formula  system  method  remark  result
adsorbed SiH4 on Mo(110) (cyclopentadienyl precoverage 2.3 nm⁻²)  lateral cell area: 1.75 nm²  rev-vdW-DF2  an adsorbed state may be short-lived; it may split as it lands  net charge of the adsorbed species by Bader analysis -0.74 e; change in surface work function after adsorption 0.18 eV; maximum harmonic vibrational wavenumber of the adsorbate 2094 cm-1
CH3CH2OH adsorbed on Rh(111) precovered with 1.3 hfac per nm²  1.57 nm² cell, hfac: hexafluoroacetylacetonate  rev-vdW-DF2  -  net charge of the adsorbed species by Bader analysis 0.13 e; change in surface work function after adsorption -0.44 eV; maximum harmonic vibrational wavenumber of the adsorbate 3200 cm-1
SiHCl2 adsorbed on Ru/Si-terminated CsCl-type RuSi(110) precovered with 6.2 CO per nm²  lateral cell area: 0.97 nm²  rev-vdW-DF2  -  net charge of the adsorbed species by Bader analysis 0.00 e; change in surface work function after adsorption 0.08 eV; maximum harmonic vibrational wavenumber of the adsorbate 1487 cm-1
AsH3/GaN(10-10), clean surface  intact molecule, surface coverage 1.01 nm^-2  r2SCAN+rVV10  -  net charge of the adsorbed species by Bader partitioning 0.16 e; adsorption-induced vacuum level shift -0.76 eV
Si2H6 adsorbate on a tetragonal WSi2(112) slab with Si termination and a pre-existing Cl adlayer of 8.0 atoms nm⁻²  lateral cell area: 1.24 nm²  rev-vdW-DF2  the surface itself rearranges; the layer has a lower arrangement that the search missed; may include a further rebuilding of the surface  net charge of the adsorbed species by Bader analysis 0.01 e; change in surface work function after adsorption 0.02 eV; maximum harmonic vibrational wavenumber of the adsorbate 2172 cm-1
MeOH adsorbed on bare diamond(100), with symmetric dimers (2×1)  intact molecule, surface coverage 0.99 nm^-2  r2SCAN+rVV10  a lower magnetic state wasn't used; at best metastable, as a reacted form is lower in r2SCAN+rVV10  net charge of the adsorbed species by Bader partitioning 0.01 e; adsorption-induced vacuum level shift -0.43 eV
(benzene)(1,3-cyclohexadiene)ruthenium adsorbed on bare Ru(0001)  intact molecule, surface coverage 0.99 nm^-2  r2SCAN+rVV10  partly dissociated, with a bond stretched by over 18%  net charge of the adsorbed species by Bader partitioning -0.42 e; Φ(with adsorbate) − Φ(without adsorbate) -1.41 eV
Ir(C2H4)2Cp adsorbed on Ir(111) precovered with 7.4 O per nm²  1.61 nm² cell  rev-vdW-DF2  -  net charge of the adsorbed species by Bader analysis 0.57 e; change in surface work function after adsorption -1.74 eV; maximum harmonic vibrational wavenumber of the adsorbate 3163 cm-1
WCl5/α-cristobalite SiO2(101) with 4.9 Si–CH3 nm⁻²  intact molecule, surface coverage 0.61 nm^-2  r2SCAN+rVV10  at best metastable, as a reacted form is lower in r2SCAN+rVV10  net charge of the adsorbed species by Bader partitioning -0.01 e; adsorption-induced vacuum level shift 0.23 eV; absolute value of the Hirshfeld magnetic moment on the adsorbate 1.00 μ_B
SiH3Cl adsorbate on the Si termination of Mo3Si(110) with an existing PF3 adlayer (3.7 PF3 nm⁻²)  lateral cell area: 1.35 nm²  rev-vdW-DF2  the layer rearranges into a higher form than its reference, and a lower one may exist  net charge of the adsorbed species by Bader analysis -0.33 e; change in surface work function after adsorption 0.00 eV; maximum harmonic vibrational wavenumber of the adsorbate 2169 cm-1
Ti(N(CH3)2)Cl adsorbed on Si/Ti-terminated Ti5Si3(0001)  -  rev-vdW-DF2  the program warned about an electronic state  net charge of the adsorbed species by Bader analysis 0.02 e; work function change upon adsorption at one adsorbate per 1.44 nm² -0.45 eV; maximum harmonic vibrational wavenumber of the adsorbate 3024 cm-1
Al(CH3)2Cl on Al-terminated RuAl(100) with 16.7 O atoms per nm² preadsorbed  lateral cell area: 1.07 nm²  rev-vdW-DF2  the surface itself rearranges; the layer rearranges into a lower form than its reference; it may split as it lands; the layer has a lower arrangement that the search missed  net charge of the adsorbed species by Bader analysis 0.05 e; change in surface work function after adsorption 0.00 eV; maximum harmonic vibrational wavenumber of the adsorbate 3004 cm-1